First-principles data

Q: What does r2SCAN+rVV10 give for a surface Hf atom (bonded to 6 O, and to Cl of the adsorbate; 3.1 Å below the adsorbate-free surface's top heavy atom) beside the adsorbed product of the step O-H* + ZrCl4 → O-ZrCl3* + HCl on HfO2 (amorphous, 6.7 surface OH per nm²) (coverage = 0.84/nm2) (remark: one small patch, and a learned potential made the glass; the product may have lower forms)?
A: The d_min(Hf–O) is 2.04 angstrom, the d_max(Hf–O) is 2.23 angstrom and the Hf–Cl bond length to the adsorbate is 2.86 angstrom.